acetylacetone (enol) adsorbed on Mo(110), with half a layer of O in threefold hollows (2×1) (molecular adsorption, coverage 0.89 nm⁻²) was studied in rev-vdW-DF2 (remark: at best metastable, as a reacted form is lower in r2SCAN+rVV10), where its shortest O-Mo bond length between adsorbate and surface equals 2.24 Å.